First-principles data

gas-phase dissociation NiCl2(tmeda)⁺ → NiCl2 + tmeda⁺, tmeda: tetramethylethylenediamine | ωB97M-V//ωB97X-D3(BJ) (remark: not checked against measurements; a ground state's spin is unsure) | ΔE of dissociation at 0 K 1.14 eV
reaction of OH⁻ with Si(CH2CH2CF3)(OH)2-OSiH3 in water that breaks the Si-O bond (cluster model of a low-k film or silane monolayer), 3 further explicit waters, etchant at 1 mol/L, associative path | ωB97M-V/SMD//B3LYP-D4 (remark: this method missed its lab check) | Gibbs free energy of association of the separated reactants into the reactant complex at 25 °C -6.2 kJ mol⁻¹ | activation free energy from the separated reactants to the first transition state (Si–O bond formation) at 25 °C 43.6 kJ mol⁻¹ | Gibbs energy of the addition intermediate at 25 °C measured from the isolated reactants 18.3 kJ mol⁻¹ | G_rel(TS2) at 25 °C (Si–O bond rupture, isolated reactants = 0) 35.9 kJ mol⁻¹ | relative Gibbs energy of the post-reaction complex (25 °C, separated reactants as zero) -10.0 kJ mol⁻¹
α-Al2O3(0001) bearing 15.3 bridging OH per nm² (hydroxylated), reaction O-H* + TaF5 → O-TaF4* + HF (first ligand exchange), 1.37 nm² cell | r2SCAN+rVV10 | E_HOMO − E_vac of the slab after the reaction step with any gaseous product removed -6.89 eV | E_LUMO of the reacted slab vs. vacuum (any gas-phase product removed) -1.82 eV | net change over the step in the simulation cell's out-of-plane dipole (positive outwards, initial surface to final surface, any gas-phase product removed) -1.00 e Å
N on Si's site near the interface of Si2N2O on Si(001), 3.9 Å into the Si from interface 1 | HISS (remark: one site in one model; one charge is only metastable; the same calculation in HSE06 missed its lab check) | thermodynamic transition level ε(+1/0) relative to the Si valence band maximum -0.32 eV
Al(C2H5)3 adsorbed on Al-terminated γ-TiAl(110) precovered with 17.5 Al per nm², 1.37 nm² cell | optB88-vdW//rev-vdW-DF2 (remark: the same calculation in rev-vdW-DF2 missed its lab check on clean surfaces; an adsorbed state may be short-lived; it may split as it lands) | ΔΔE_ads vs. clean surface (positive = weaker binding) -0.03 eV
monoclinic HfO2(001) on amorphous SiO2, Si atom (bonded to 4 O at 1.58 to 1.79 Å; 2.3 Å from the defect's centre; 6.2 Å into the amorphous SiO2 from the other interface) at an O vacancy (charge +2; 6.2 Å into the amorphous SiO2 from the interface) in a stack | r2SCAN ΔSCF on HSE06 geometries (remark: atoms' shifts narrowly missed their lab check; one small model of the interface; includes a wider rearrangement of the stack; not converged with the cell's size; the frozen core made Si's shifts 12% too large in test molecules) | Si 2p chemical shift from the average binding energy in the bulk-like region of the amorphous SiO2 in the absence of the defect 1.43 eV
amorphous HfO2 surface at a coverage of 6.7 OH per nm², C atom (bonded to 3 H and N; one of 8 alike) of intact adsorbed Hf(NMe2)4, coverage 0.84 per nm² | r2SCAN ΔSCF on r2SCAN+rVV10 geometries (remark: not checked against measurements; one small patch, and a learned potential made the glass; at best metastable, as a reacted form is lower; a bond of the surface opens) | core-level C 1s binding-energy shift relative to C bonded to 3 H and N in gaseous Hf(NMe2)4, a mean over 8 such atoms -0.62 eV | initial state contribution to the C 1s XPS shift relative to C bonded to 3 H and N in Hf(NMe2)4 vapour, mean of 8 such atoms 0.13 eV | screening contribution to the C 1s CLS relative to gas-phase TDMAHf (C bonded to 3 H and N, averaged over 8 such atoms) -0.75 eV
amorphous InGaZnO4 surface at a coverage of 6.9 OH per nm², N atom (in C12H29N3Ta; bonded to 2 C and Ta) of the adsorbed product of the step O-H* + Ta(NtBu)(NEt2)3 → O-Ta(NtBu)(NEt2)2* + HNEt2, coverage 0.86 per nm² | HSE06 ΔSCF on r2SCAN+rVV10 geometries (remark: its lab check passed, but had no case like this; one small patch, and a learned potential made the glass; the surface is metastable, as it has a lower form; the product may have lower forms) | N 1s BE (vs. E_vac of the adsorbate-free surface, one-point calibration to experiment) 402.29 eV